Computed values

| compound | symmetry | case | theory | nearest-neighbour Mn–Si distance, charge state +1 [Å] | displacement of Mn from the lattice site in charge state +1 [Å] | nearest-neighbour Mn–Si distance, charge state 0 [Å] | displacement of Mn from the lattice site in charge state 0 [Å] | nearest-neighbour Mn–Si distance, charge state -1 [Å] | displacement of Mn from the lattice site in charge state -1 [Å] |
|---|---|---|---|---|---|---|---|---|---|
| GeSi3 | P-4m2 | Mn on Ge's site, an ordered alloy | r2SCAN | 2.40 | 0.08 | 2.39 | 0.06 | 2.39 | 0.02 |